Computed values

TlPb₂Cl₅ (P2₁/c, no. 14)
functional: the study of doping limits (r2SCAN+rVV10, against HSE06's band edges)
p-type doping limit above the valence-band top: 0.79 eV
n-type doping limit below the conduction-band bottom: 1.29 eV

InAlBr₆ (R3, no. 146)
functional: the study of doping limits (r2SCAN+rVV10, against HSE06's band edges)
p-type doping limit above the valence-band top: 0.23 eV
n-type doping limit below the conduction-band bottom: 0.27 eV

HgZn₃Te₄ (I-42m, no. 121)
functional: the study of doping limits (r2SCAN, against HSE06's band edges)
p-type doping limit above the valence-band top: -0.45 eV
n-type doping limit below the conduction-band bottom: 0.29 eV

Mg₃Te₂I₂ (P-3m1, no. 164)
functional: the study of doping limits (r2SCAN+rVV10, against HSE06's band edges)
p-type doping limit above the valence-band top: 0.35 eV
n-type doping limit below the conduction-band bottom: 0.11 eV
higher doping limit: 0.35 eV

Tl9GaTi3O12 (P1)
functional: the study of doping limits (r2SCAN, against HSE06's band edges)
p-type doping limit above the valence-band top: 0.97 eV
n-type doping limit below the conduction-band bottom: 0.83 eV
lower doping limit: 0.83 eV

AcP (R-3m, no. 166)
functional: the study of doping limits (r2SCAN, against HSE06's band edges)
p-type doping limit above the valence-band top: 0.19 eV
n-type doping limit below the conduction-band bottom: -1.50 eV

BaGeN₂ (I-42d, no. 122)
functional: the study of doping limits (r2SCAN, against HSE06's band edges)
p-type doping limit above the valence-band top: 0.55 eV
n-type doping limit below the conduction-band bottom: 1.96 eV
lower doping limit: 0.55 eV

Sn12Ge4Si (Fd-3m)
functional: the study of doping limits (r2SCAN, against HSE06's band edges)
p-type doping limit above the valence-band top: -0.18 eV
n-type doping limit below the conduction-band bottom: -1.05 eV

Li₄MgN₂ (C2/m, no. 12)
functional: the study of doping limits (r2SCAN, against HSE06's band edges)
p-type doping limit above the valence-band top: 1.19 eV
n-type doping limit below the conduction-band bottom: 0.24 eV
lower doping limit: 0.24 eV

Ca₂PbSnTe₄ (R-3m, no. 166)
functional: the study of doping limits (r2SCAN+rVV10, against HSE06's band edges)
p-type doping limit above the valence-band top: -0.48 eV
n-type doping limit below the conduction-band bottom: 1.11 eV

BaPt (Fm-3m, no. 225)
functional: the study of doping limits (r2SCAN, against HSE06's band edges)
p-type doping limit above the valence-band top: 1.26 eV
n-type doping limit below the conduction-band bottom: -1.43 eV

TaNClF (C2/m, no. 12)
functional: the study of doping limits (r2SCAN+rVV10, against HSE06's band edges)
p-type doping limit above the valence-band top: 2.00 eV
n-type doping limit below the conduction-band bottom: -0.02 eV